Simulation summary

rVV10 run on monoclinic Nb4GeSe8 (C2/m), two-dimensional crystal, 1 monolayer finished: near-Fermi-level density of states (DOS, window half-width ≈ 0.2 eV) = 0.605 states/eV per atom
DFT-PBEsol run on BaSr2Cu, thin (11-20)-oriented layer, ca. 9 Å thick, in the ordered crystal's own setting finished: near-Fermi-level density of states (DOS, window half-width ≈ 0.2 eV) = 1.390 states/eV per atom